DFT results

[mBEEF] HfNbSi2C4 (space group P3m1): electronic density of states near the Fermi level (within about 0.2 eV) = 0.352 states/eV per atom
[HSE06+D3(BJ)] Ge3S4Se2 (space group C2/m): theoretical direct band gap = 0.865 eV
[GGA-PBEsol] Ag3BiSe4 (space group C2/m) (remark: without LO-TO splitting): top zone-centre optical mode = 195 1/cm
[MACE-MPA-0 (machine-learned potential)] ordered CoPt4Zn0.5Cd0.5 (space group I4/mmm), pressurized to 10 GPa: lowest ω_opt(Γ) (< 0 if imaginary) = 62.43 1/cm
[AM05] LaYPtRh (space group Amm2): formation energy from the elements = -0.89 eV atom⁻¹
[rSCAN] Rb2YSbTe4 (space group P2/m) (remark: doubtful: it includes the strain energy of another functional's geometry): formation energy from the elements = -1.11 eV atom⁻¹
[GGA-PBEsol] MoSnO4 (space group P213): volume = 16.0 Å³/atom
[optB88-vdW] Sn2TiTe6 (space group P-3m1): theoretical energy band gap = 0.00 eV